When CrVSe4 (P-6m2, hexagonal) is calculated with r2SCAN+rVV10, the opposite-spin valence band edge below the VBM is 0.20 eV and the spin splitting between the conduction band edges is 0.00 eV.
We ran r2SCAN+U on BiNiB3O7 (Aem2, orthorhombic) and found that its effective electron mass in the c direction is 0.56 mₑ, its conduction-band effective mass along a is 0.69 mₑ and its m_e*[010] is 1.1 mₑ.
When bertrandite Be4Si2O7(OH)2 is calculated with r²SCAN, the mean atoms-in-molecules (AIM) basin volume for Be is 1.4 Å³, the mean atoms-in-molecules (AIM) basin volume for H is 2.4 Å³, the mean atoms-in-molecules (AIM) basin volume for Si is 2.7 Å³ and the mean atoms-in-molecules (AIM) basin volume for O is 15.1 Å³.
When AuCu3-type UIn3 is calculated with r²SCAN, the number of 6d electrons per uranium atom in filled states is 3.0, the barycentre of the filled part of the U 6d band referenced to the Fermi energy is -2.51 eV, the number of 5f electrons per uranium atom in filled states is 2.9, the barycentre of the filled part of the U 5f band referenced to the Fermi energy is -0.95 eV, the number of 5s electrons per indium atom in filled states is 1.0 and the barycentre of the filled part of the In 5s band referenced to the Fermi energy is -5.50 eV.
When CaMgPd2Al2 (P-3m1) is calculated with r²SCAN, the ε_2^inter(3 eV) is 7.4 and the ε_2^inter(5 eV) is 5.4.
We ran r2SCAN+rVV10 on CsLiMnTe2 (I-4m2) and found that its mean atoms-in-molecules (AIM) basin volume for Cs is 38.9 Å³, its mean atoms-in-molecules (AIM) basin volume for Li is 3.8 Å³, its mean atoms-in-molecules (AIM) basin volume for Mn is 17.0 Å³ and its mean atoms-in-molecules (AIM) basin volume for Te is 49.6 Å³.
When CaAu4Zn6 (P-6m2, hexagonal) is calculated with r²SCAN, the spectral width of the hyperbolic regime is 0.00 eV and the absorptive part ε_2 of the interband dielectric function averaged from 800 to 2500 nm is 62.
We ran r2SCAN+rVV10 on MgP4O6Cl10 (P-1, triclinic) and found that its ratio of bulk modulus to shear modulus is 2.19, its longitudinal speed of sound is 2.80 km s⁻¹, its transverse acoustic velocity is 1.49 km s⁻¹, its average elastic wave velocity v_m is 1.66 km s⁻¹, its Θ_D is 176 K and its theoretical minimum κ_L is 0.41 W/m-K.
We ran r2SCAN shifted to the HSE06 gap on Tl2SrSnO6 (R3, rhombohedral) and found that its n_⊥c (λ = 589 nm) is 2.53 and its refractive index along the c axis at 589 nm is 2.63.
We ran r2SCAN+rVV10 on AgCuSn2Se4 (Fmm2, orthorhombic) and found that its Re ε_r at 633 nm wavelength is 5.7 and its imaginary dielectric function ε_2(633 nm) is 4.1.
When LaPd8Au4 (I4/mmm, tetragonal) is calculated with r²SCAN, the atomic volume is 17.6 Å³/atom.
We ran r2SCAN+rVV10 on TaMo2Te6 (C2/m) and found that its average QTAIM charge of Ta is 1.13 e, its average QTAIM charge of Mo is 0.64 e and its average QTAIM charge of Te is -0.40 e.